A Si atom (in C4H11NSi; bonded to H and N, and to 2 Ru and Al of the surface) of reacted SiH3(NEt2) (split into C4H11NSi (on Al and Ru) and 2 × H (on Ru)) on pristine RuAl(110) (surface coverage 1.00 nm⁻²) was studied in RPBE ΔSCF on r2SCAN+rVV10 geometries (remark: not checked against measurements; other products may be lower), where its core-level Si 2p3/2 binding-energy shift (relative to Si bonded to 3 H and N in gaseous SiH3(NEt2), after adding the adsorbate-free surface's work function) equals -2.56 eV.
the gas-phase dissociative electron attachment e⁻ + Sb(vinyl)Cl2 → SbCl2 + C2H3⁻ was studied in PBE0-D3(BJ)//ωB97X-D3(BJ) (remark: not checked against measurements), where its 0 K thermochemical threshold energy equals 2.23 eV.